First-principles data

Crystal; System; Functional; Remark; Adsorption energy before reaction (negative if bound) [eV]; Reaction energy with both reactants and products at infinite separation [eV]; Energy change from separated reactants to products still adsorbed on the surface [eV]; Energy required to desorb the gaseous product [eV]
alpha-cristobalite SiO2 (101) surface, single silanol coverage 4.9 /nm²; "reaction O-Cu(hfac)* + H2O → O-Cu(OH)* + Hhfac (co-reactant's ligand exchange; following O-H* + Cu(hfac)2 → O-Cu(hfac)* + Hhfac; the grafted Cu is bonded to one O of the surface), cell cross-section 1.63 nm² parallel to the surface"; ωB97M-V//r2SCAN+rVV10; not checked against measurements; -1.03; 0.94; 0.34; 0.60